* tetragonal (NF4)(HF2) (space group I-4m2): r2SCAN+D4 cell volume per atom 13 Å³ per atom
* Nb12Ge3Sb (space group Fm-3): r2SCAN magnetic moment 0.0 Bohr magnetons per atom
* hexagonal RhSeCl (space group P6_3mc): G0W0 from r2SCAN G0W0-corrected r2SCAN minimum direct band gap 2.34 eV, offset of the smallest direct gap above the band gap in G0W0 starting from r2SCAN 0.10 eV
* cubic SrCa3Pt (space group Pm-3m): r2SCAN, from the optical spectrum intraband plasma frequency 3.24 eV